First-principles data

Within HSE06 + one-dimensional multiphonon theory, interstitial Ru in monoclinic HfO2 [P21/c] (net spin 1 μB at charge +3 and 2 μB at charge +2) (remark: a lower electronic state was found; the spin is unsure; the host also self-traps holes; the repulsion is overstated; depends on where the coupling is taken; such values missed their lab check badly, and real capture can be far faster) is found to have a direct multiphonon capture cross-section at 300 K (hole capture at charge +2) of 9.8e-21 cm², a direct multiphonon capture cross-section at 150 K (hole capture at charge +2) of 2.2e-22 cm², a direct multiphonon capture cross-section at 450 K (hole capture at charge +2) of 6.4e-20 cm², a direct multiphonon capture coefficient at 300 K (hole capture at charge +2) of 6.5e-14 cm³/s and an activation energy of the capture cross-section near 300 K (hole capture at charge +2) of 0.13 eV.

Within HSE06 + one-dimensional multiphonon theory, silicon at the nitrogen position (Si_N) in wurtzite GaN (μ_tot(q = +3) = 0 μB, μ_tot(q = +2) = 1 μB) (remark: it has rearranged away from the named sites; one charge is never the lowest (negative U); the same atoms are lower as another defect; the repulsion is overstated; such values missed their lab check badly, and real capture can be far faster) is found to have a direct multiphonon capture cross-section at 300 K (hole capture at charge +2) of 7.7e-23 cm², a direct multiphonon capture cross-section at 450 K (hole capture at charge +2) of 1.1e-21 cm², a direct multiphonon capture coefficient at 300 K (hole capture at charge +2) of 7.7e-16 cm³/s and an activation energy of the capture cross-section near 300 K (hole capture at charge +2) of 0.17 eV.

F on C's site in 4H-SiC [P63mc] (on the hexagonal site of C, net spin 1 μB at charge 0 and 0 μB at charge -1, in a metastable form at charge 0) was studied in HISS + one-dimensional multiphonon theory with HSE06 coupling (remark: such values missed their lab check badly, and real capture can be far faster), where its direct multiphonon capture cross-section at 300 K (electron capture at charge 0) equals 2.6e-14 cm².

Phosphorus at the oxygen position (P_O) in InGaZnO4 [P2/m] (cation-ordered structure, O site coordinated by 2 Ga + 2 Zn, average distance 2.03 Å, total magnetic moment 1 μB for q = 0 and 0 μB for q = -1, metastable configuration for q = -1) was studied in HSE06 + one-dimensional multiphonon theory (remark: one charge is never the lowest (negative U); other routes probably dominate; such values missed their lab check badly, and real capture can be far faster), where its direct multiphonon capture cross-section at 300 K (hole capture at charge -1) equals 7.1e-22 cm², its direct multiphonon capture cross-section at 150 K (hole capture at charge -1) equals 6.2e-23 cm², its direct multiphonon capture cross-section at 450 K (hole capture at charge -1) equals 7.7e-21 cm², its direct multiphonon capture coefficient at 300 K (hole capture at charge -1) equals 5.7e-15 cm³/s and its activation energy of the capture cross-section near 300 K (hole capture at charge -1) equals 0.13 eV.

Zinc at the silicon position (Zn_Si) in beta-Si3N4 (μ_tot(q = 0) = 2 μB, μ_tot(q = -1) = 1 μB) was studied in r2SCAN + one-dimensional multiphonon theory with HSE06 coupling (remark: from an extrapolated curve; near or past the s-wave limit, so it only shows fast capture; such values missed their lab check badly, and real capture can be far faster), where its direct multiphonon capture cross-section at 300 K (hole capture at charge -1) equals 6.2e-13 cm².

A vacancy of Zn in wurtzite ZnO [P63mc] (net spin 1 μB at charge -1 and 0 μB at charge -2) was studied in HISS + one-dimensional multiphonon theory with HSE06 coupling (remark: such values missed their lab check badly, and real capture can be far faster), where its direct multiphonon capture cross-section at 300 K (electron capture at charge -1) equals 1.8e-19 cm².